Calculated properties

When the first intermediate along the pathway for aqueous Ga–As cleavage by H3PO4 in GaAs modeled as the Ga(OH)2(H2O)-AsH2 cluster (1 further explicit water, etchant at 1 mol/L, a path on which the metal first binds the new group; at this point: with the bond whole and a new group other than water on the metal) is calculated with B3LYP-D4/C-PCM, the r(Ga–As_leaving) is 2.410 angstrom. We ran B3LYP-D4/C-PCM on the first transition state in the aqueous oxidation of the Ga-As bond of Ga(OH)2(H2O)-AsH2 (a cluster model of GaAs) by H2O2 (2 further explicit waters, etchant at 1 mol/L, multistep oxidation; at this point: As-O forms, O-O breaks and 2 H transfers) and found that its r(Ga–As_leaving) is 2.422 angstrom and its magnitude of the unstable-mode frequency is 556 cm⁻¹. We ran B3LYP-D4/C-PCM on the second intermediate in the aqueous cleavage of the Ga-As bond of Ga(OH)2(H2O)-AsH2 (a cluster model of GaAs) by HF (3 further explicit waters, etchant at 1 mol/L, a path on which the metal first binds the new group; at this point: with the bond whole and a new group other than water on the metal) and found that its r(Ga–As_leaving) is 2.724 angstrom, its Ga–F bond distance (new bond) is 1.838 angstrom and its angle between the newly formed bond and the leaving-group bond is 89 deg. When the intermediate in the aqueous cleavage of the Ga-As bond of Ga(OH)2(H2O)-AsH2 (a cluster model of GaAs) by acid hydrolysis with H3O⁺ (6 further explicit waters, etchant at 1 mol/L, hydrolysis; at this point: with the bond whole and no new group other than water on the metal) is calculated with B3LYP-D4/C-PCM, the r(Ga–As_leaving) is 2.724 angstrom.